First-principles data

At the DFT (LDA) level, Fe2PtPd (Pmmm) (remark: doubtful) shows a magnetocrystalline anisotropy (positive for an easy axis) of -0.024 meV/atom and a magnetocrystalline anisotropy per volume (positive for an easy axis) of -0.284 MJ/m³. At the B1WC level, Cs5AuO2Te (P4/mmm) shows a computed smallest direct gap of 2.386 eV and a median energy of the optical transitions of 7.292 eV. According to HSEsol, La3Mg4Tb (P4/mmm) has a density of states within about 0.2 eV of the Fermi level of 0.981 states/eV per atom, a spin polarisation near the Fermi level of -24.96 % and a largest spin moment on one atom of 6.074 μB. According to SevenNet-0 (machine-learned potential), Ag7Pb (Fm-3m) has a shear modulus (Hill average) of 14.24 GPa, a Young's modulus (Hill average) of 40.17 GPa, an elastic constant C11 of 88.88 GPa, an elastic constant C12 of 68.25 GPa, an elastic constant C44 of 17.66 GPa and a Poisson's ratio (Hill average) of 0.411. At the hybrid DFT (HSE06) level, MnGa2Al6 (P-62m) (uniaxial ε_[0001] = +2%, ε⊥ = 0) shows an energy relative to the unstrained cell of 2.854 meV/atom and a uniaxial stress, positive in tension of 2.700 GPa. According to DFT (r2SCAN), Ba2YZrO6 (C2/m) (pressure: 5 GPa) (remark: doubtful: the average over energy may be far from the value at the Fermi level itself, and can even change the other way) has a density of states within about 0.2 eV of the Fermi level of 1.045 states/eV per atom. At the TASK level, Cs2TlAlCl6 (Fm-3m) (biaxial ε∥ = -1.5%, (111) plane) shows a computed band gap of 5.72 eV. At the MEAM (force field) level, hcp Al (P6_3/mmc) (+5.4% shear deformation between [0001] and [11-20]) shows an energy relative to the unstrained cell of 4.065 meV/atom and a shear stress of 1.439 GPa.